formula & space group & method & calculated band gap [eV] \\
\hline
ZnAl$_2$GeN$_4$ & I$\bar{4}$2m & DD-RSH-CAM with spin-orbit coupling & 4.91 \\
Ra$_4$CaHf$_5$O$_{15}$ & R$\bar{3}$m & DFT-HSE06 & 5.21 \\
CsHgScTe$_3$ & Cmcm & G0W0 with spin-orbit coupling & 1.70 \\
ZnIn$_2$PbP$_4$ & I$\bar{4}$2m & QSGW & 0.94 \\